Calculated properties

AlB2-type VB2 in P6/mmm, spin-orbit: if heavy by r²SCAN => phonon-limited resistivity at 300 K along the best direction in r2SCAN, with any correction for spin-orbit coupling 6.42 μΩ cm, ratio of the highest to the lowest resistivity by direction in r2SCAN, with any correction for spin-orbit coupling 1.43, phonon-limited resistivity at 77 K by Ziman's formula in r2SCAN, with any correction for spin-orbit coupling 0.31 μΩ cm, rise of the phonon-limited resistivity with temperature at 300 K 0.494 % per K, Drude lifetime of the electrons at 300 K in r2SCAN, with any correction for spin-orbit coupling 16.0 fs, plasma energy in r2SCAN, with any correction for spin-orbit coupling 6.16 eV
LaRhGa4 in Cmcm by r²SCAN => phonon-limited resistivity at 300 K along the best direction in r2SCAN, with any correction for spin-orbit coupling 16.80 μΩ cm